Calculations on Tl2HgSiSe4 (space group I-42m) with HSE06 + spin-orbit coupling yield a ni at 600 K of 1.2e+15 cm^-3 and a ni at 900 K of 7.8e+16 cm^-3.
Calculations on Bi8Se9 (space group R-3m, #166) with HSE06 + spin-orbit coupling yield a ni at room temperature of 5.9e+19 cm^-3, a ni at 600 K of 9.1e+19 cm^-3 and a ni at 900 K of 1.3e+20 cm^-3.
With r²SCAN + spin-orbit coupling, we obtain for CaPdBN (space group P4/nmm) (remark: The undoped crystal's own electrons and holes change the coefficient by 10 μV/K or more up to 10²⁰ per cm³ at 300 K, up to 10²¹ at 600 K and up to 10²¹ at 900 K, and the second set's often at heavier doping and lower temperature too. Those values, of which some even have their sign reversed, hang on the overlap, and on giving electrons and holes the same relaxation time. r2SCAN can close a real gap. HSE06 gives these bands no gap) a ni at room temperature of 2.3e+20 cm^-3, a ni at 600 K of 3.2e+20 cm^-3 and a ni at 900 K of 4.5e+20 cm^-3.
Calculations on BaMg5Sb4 (space group P-3m1) with r²SCAN + spin-orbit coupling (remark: The undoped crystal's own electrons and holes change the coefficient by 10 μV/K or more up to 10¹⁸ per cm³ at 600 K and up to 10¹⁹ at 900 K, and the second set's often at heavier doping and lower temperature too. Those values, of which some even have their sign reversed, hang on the gap, and on giving electrons and holes the same relaxation time. r2SCAN usually makes a gap too narrow. HSE06 gives these bands a gap of 0.65 eV) yield a ni at room temperature of 1.1e+14 cm^-3, a ni at 600 K of 1.2e+17 cm^-3 and a ni at 900 K of 1.8e+18 cm^-3.